Computed values

PBEsol, harmonic run on Ba3SnO (P6_3/m), element: Ba finished: Ba RMS thermal displacement per Cartesian direction at 298 K from PBEsol = 0.138 Å